1. rhombohedral Al3HfPd4 (No. 166), ε_biax = -3% in the (0001) plane: DFT (PBEsol) electronic density of states near the Fermi level (within about 0.2 eV) 0.539 states/eV per atom, strain energy 16.89 meV atom⁻¹, direction-averaged in-plane stress σ_ip (positive for tension) -5.012 GPa
2. monoclinic AsKLiRb (No. 11): HSE06 hybrid DFT effective mass of electrons 0.18 m_e
3. rhombohedral NaRhS2 (No. 160): DFT (PBEsol) compression modulus 73 GPa
4. triclinic C10H10Au2Cl2N2S2 (No. 2): rVV10 lowest zone-center optical phonon frequency (negative if imaginary) 23.88 cm⁻¹